Calculated properties

According to DFT (r2SCAN), Sc4AlN3 [P63/mmc] has a formation energy from the elements of -1.73 eV atom⁻¹. According to r2SCAN+rVV10, TlTmHfSe4 [P-1, #2] has a formation energy from the elements of -1.55 eV atom⁻¹. At the DFT (r2SCAN) level, Ir3PtSn4 [P63/mmc, #194] shows a formation energy from the elements of -0.35 eV atom⁻¹. According to r2SCAN+rVV10, In6Ga6O15(AsO4)2 [P321, #150] has a formation energy from the elements of -1.80 eV atom⁻¹. According to r2SCAN+U, Mg24CrV5O30 [P1, #1] has a formation energy from the elements of -2.84 eV atom⁻¹. At the hybrid DFT (HSE06) level, InGa2N3 [Cmc21] shows a formation energy from the elements of -0.31 eV atom⁻¹. At the DFT (r2SCAN) level, Ti2ClF7 [C2/c, #15] shows a formation energy from the elements of -3.39 eV atom⁻¹. At the DFT (r2SCAN) level, Sr3LaTi4O12 [Im-3, #204] shows a formation energy from the elements of -3.49 eV atom⁻¹. According to DFT (r2SCAN), CaAl2ThO6 [Pmn21, #31] has a formation energy from the elements of -3.56 eV atom⁻¹. At the DFT (r2SCAN) level, Sc3Zr6C8 [R-3] shows a formation energy from the elements of -0.83 eV atom⁻¹. At the DFT (r2SCAN) level, Ti14Nb5O4N17 [P-1, #2] shows a formation energy from the elements of -1.92 eV atom⁻¹. At the HSEsol level, NaCuTa2S4 [R3m] shows a formation energy from the elements of -1.19 eV atom⁻¹. At the DFT (r2SCAN) level, MnVO3 [P-1, #2] shows a formation energy from the elements of -2.40 eV atom⁻¹. According to r2SCAN+U, Na9Ni5Sn5O19 [P1, #1] has a formation energy from the elements of -1.76 eV atom⁻¹. According to DFT (r2SCAN), In2Hf8N9 [R-3m, #166] has a formation energy from the elements of -1.65 eV atom⁻¹. At the DFT (r2SCAN) level, HoRh2P2 [I4/mmm, #139] shows a formation energy from the elements of -1.19 eV atom⁻¹. According to r2SCAN+rVV10, neptunium sesquitelluride (Np2Te3) [Pnma, #62] has a formation energy from the elements of -1.39 eV atom⁻¹. According to r2SCAN+rVV10, V2Mo2O11 [C2, #5] has a formation energy from the elements of -2.26 eV atom⁻¹. According to DFT (PBEsol), Bi4Ge5BO17F [P1, #1] has a formation energy from the elements of -1.67 eV atom⁻¹. At the DFT (r2SCAN) level, CaZnN [P4/nmm, #129] shows a formation energy from the elements of -0.60 eV atom⁻¹. According to DFT (r2SCAN), FeCoPt [Imm2, #44] has a formation energy from the elements of -0.20 eV atom⁻¹. At the DFT (r2SCAN) level, FeRuIrGe [F-43m, #216] shows a formation energy from the elements of -0.21 eV atom⁻¹. At the DFT (r2SCAN) level, Pd2AuAl [P4/nmm, #129] shows a formation energy from the elements of -0.62 eV atom⁻¹. At the r2SCANh level, Cs3Cu6Ti2ReTe4Se8 [P1, #1] shows a formation energy from the elements of -0.76 eV atom⁻¹.